Computed values

1. previously adsorbate-free (110) face of rutile-structure SnO$_2$ in which 2 fluorine atoms take the place of each of 0.8 oxygen atoms per nm², reaction O(surface) + F2(g) → 2 F(surface) + 1/2 O2(g), 1.29 nm² cell: HSE06//r2SCAN+rVV10 (remark: not checked against measurements; sensitive to the slab's thickness) ΔE$_r$ averaged over coverage from 0 to this value -5.10 eV
2. initially bare InP(110), after adsorbing 4.1 Br per nm², reaction HBr(g) → Br(surface) + 1/2 H2(g), 1.47 nm² cell: HSE06//r2SCAN+rVV10 (remark: r2SCAN+rVV10 missed its lab check on metals; a rebuilt layer, which a real surface needn't reach) ΔE$_r$ averaged over coverage from 0 to this value -0.99 eV